We ran SCAN on ordered Zr0.25Ti0.75CoSi (I4mm) (remark: doubtful: it includes the strain energy of another functional's geometry) and found that its mixing energy relative to ZrCoSi and TiCoSi in the P4/nmm structure is 17.86 meV per atom.